* LaLuAl2O6 (space group P4/mmm, No. 123): HSE calculated energy band gap 4.68 eV
* chalcopyrite AgInSe2 (space group I-42d), -0.5% biaxial strain in the (110) plane: HSE calculated energy band gap 0.99 eV [experiment: unstrained AgInSe2 (chalcopyrite, I-42d): band gap 1.24 eV]
* InGa2B3As6 (space group P3m1): GGA-PBEsol (remark: without LO-TO splitting) highest optical phonon frequency at Γ 639 cm^-1
* Sc6IrCo5 (space group Cmmm, No. 65): HSE12s calculated energy band gap 0.00 eV
* Ta2PdS6 (space group C2/m), -0.75% biaxial strain in the (001) plane: r²SCAN+D3(BJ) DOS near EF (about ±0.2 eV) 0.102 states/eV per atom, strain energy per atom 0.944 meV/atom, ⟨σ∥⟩ (tension positive) -0.987 GPa
* DyCuNiGe2 (space group I-4m2, No. 119), -4.5% uniaxial strain along [100]: PBEsol+U+SOC net magnetization 0.99 μB/atom
* MnFe2Al3 (space group P4/mmm, No. 123): PBEsol+DMFT calculated energy band gap 0.00 eV
* Ca4As2BrI (space group R-3m, No. 166): HSE calculated minimum direct band gap 2.411 eV
* CrMnRh4Al2 (space group P4/mmm, No. 123): GGA-PBEsol incompressibility 216 GPa
* In2AlN2Sb (space group P3m1, No. 156): LAK (remark: doubtful) DOS near EF (about ±0.4 eV) 0.139 states/eV per atom
* Mg2Al (space group Cmcm): SevenNet-l3i5 (machine-learned potential) Hill-averaged shear modulus GH 8.88 GPa, VRH-averaged elastic modulus E 25.01 GPa, relative total energy (C2/c phase taken as zero) -1.84 meV/atom, Poisson's ratio (Voigt–Reuss–Hill average) 0.408, vL (polycrystal) 5.287 km/s, isotropic aggregate VS 2.084 km/s
* GdAgOSe (space group P4/nmm): GGA-PBEsol calculated energy band gap 0.98 eV